formula  system  theory  remark  result
Pm-3m ScPd3(111) on Fd-3m MgCu2(111)  -  r2SCAN+rVV10  -  work of separation (WoS) 3.51 J m⁻²; shortest nearest-neighbour distance across the interface 2.57 Å; Φ(ScPd3) − Φ(MgCu2) -0.01 eV
solid solution of titanium in gold at a temperature of 750 K  -  r²SCAN  -  grain-boundary segregation free energy ΔG_seg -0.222 eV; solute segregation energy at the strongest trapping site -0.165 eV; solute misfit volume -1.593 Å³
N in place of Si at the interface of CoSi2(001) on Si(001), with half a plane of Co  1.69×10¹⁴ per cm²  HSE06  another sort of site lies lower; a lone dopant may differ; an idealized interface; the same calculation in r2SCAN failed its lab check  electron injection barrier at the contact 0.61 eV; φB,p 0.55 eV
SiSe2(110)/Cu3TaSe4(100) junction  -  r2SCAN+rVV10  -  shortest nearest-neighbour distance across the interface 2.33 Å
rhombohedral MoS2(0001)/rhombohedral Ga2O3(0001)  -  r2SCAN+rVV10 with HSE06 band edges  -  valence-band offset (MoS2 minus Ga2O3) 1.61 eV; conduction-band offset (MoS2 minus Ga2O3) -1.62 eV
SiO2(001) [I-42d]/Cu(100) junction  -  r2SCAN+rVV10  this method missed its lab check  out-of-plane ε∞ of the film 2.21
Pnma K2SO4(001) on Pnma GeSe(100)  -  r2SCAN+rVV10 with HSE06 band edges  -  valence-band offset (K2SO4 minus GeSe) -2.00 eV; conduction-band offset (K2SO4 minus GeSe) 4.25 eV
CaTiO3(100) (orthorhombic perovskite structure)/Ag(001) interface  -  r2SCAN+rVV10  -  interface spacing 2.18 Å